Calculated properties

formula	symmetry	case	method	remark	result
amorphous Ga-Zn oxide (Ga:Zn = 2:1)	-	Ga atom (bonded to 4 O; 3.79 Å from the defect) at interstitial H (charge +1; as a hydroxyl; nearest metals Ga at 2.3 Å, Ga at 2.6 Å, Ga at 2.7 Å, Ga at 3.1 Å and Ga at 3.3 Å)	r2SCAN	not checked against measurements; a learned potential made the glass; includes a lasting rearrangement of the glass; without the cell's charged background, about 0.2 eV higher per unit of positive charge; with the core hole its sign may differ	initial-state Ga 1s binding-energy shift (relative to its element's mean in the defect-free film) 0.41 eV; initial-state Ga 1s binding-energy shift (relative to the same atom without the defect) -0.03 eV
InP	F-43m	ordered alloy with S on 1 of 8 P sites, neutral In8P7S cell of symmetry F-43m, in tension along [111], other stresses relaxed	RPBE	-	true tensile stress (at 1% tensile strain) 0.68 GPa; true tensile stress (at 2.5% tensile strain) 1.70 GPa; true tensile stress (at 5% tensile strain) 3.46 GPa; true tensile stress (at 7.5% tensile strain) 5.10 GPa; true tensile stress (at 10% tensile strain) 6.43 GPa; true tensile stress (at 11.2% tensile strain) 6.81 GPa